Compound & Symmetry & System & Functional & Remark & Energy of substitution [eV] \\
\hline
Ba7Al13 intermetallic & P-3m1 & silicon atom occupying an aluminum lattice site (Si_Al) (6-fold site), substituted fraction x = 1/26 & PBEsol & - & -0.14 \\
KGeH3 & P2_1/m & tin atom occupying a germanium lattice site (Sn_Ge), substituted fraction x = 1/6 & r2SCAN & - & 0.36 \\
LaFBrI & R3m & S substituting for I, 1 in 7 & LDA & doubtful: it includes the strain energy of another functional's geometry & 2.48 \\
A15 IrTi3 & Pm-3n & zinc atom occupying an iridium lattice site (Zn_Ir), substituted fraction x = 1/8 & r2SCAN+SOC & - & 1.89 \\
Ruddlesden-Popper SnBa2O4 & I4/mmm & ruthenium atom occupying a tin lattice site (Ru_Sn), substituted fraction x = 1/5 & r2SCAN & - & 2.33 \\
D019 Ir3Mo & - & calcium atom occupying an iridium lattice site (Ca_Ir), substituted fraction x = 1/18 & PBEsol & - & 2.78 \\
TiRhCuAl intermetallic & F-43m & zinc atom occupying an aluminum lattice site (Zn_Al), substituted fraction x = 1/8 & SevenNet-0 (machine-learned potential) & - & 0.63 \\
La5Rh2Au & Fmmm & Ag substituting for Rh, 1 in 8 & HSE06 & - & 1.60 \\
lead tin sulfide (Pb3SnS4) & Pmn2_1 & selenium atom occupying a sulfur lattice site (Se_S) (site 2 of 3), substituted fraction x = 1/16 & SCAN & doubtful: it includes the strain energy of another functional's geometry & 0.11 \\
Ca4Cu3Al intermetallic & Pmm2 & platinum atom occupying a copper lattice site (Pt_Cu) (site 1 of 3), substituted fraction x = 1/12 & PET-OMAD-S (machine-learned potential) & - & -1.80 \\
diamond-cubic Ge & - & bromine substitutional (Br_Ge), substituted fraction x = 1/54 & HSE06 & doubtful: it includes the strain energy of another functional's geometry & 2.91 \\
MgLaRu intermetallic & P31m & nickel atom occupying a ruthenium lattice site (Ni_Ru) (next to 3 La and 6 Mg), substituted fraction x = 1/9 & r2SCAN & - & -0.63 \\
La2Rh2In intermetallic & P4/mbm & cerium atom occupying a lanthanum lattice site (Ce_La), substituted fraction x = 1/12 & r2SCAN & - & -0.19 \\
ordered Ba0.5Sr0.5Al2 & F-43m & potassium atom occupying a strontium lattice site (K_Sr), substituted fraction x = 1/4 & r2SCAN & - & 1.25 \\
tantalum telluride (TaTe4) & C2/c & silver atom occupying a tantalum lattice site (Ag_Ta), substituted fraction x = 1/6 & r2SCAN & doubtful & 2.11 \\
Hf3S5Te & P3m1 & selenium atom occupying a tellurium lattice site (Se_Te), substituted fraction x = 1/4 & HSE06+D3(BJ) & - & -0.90 \\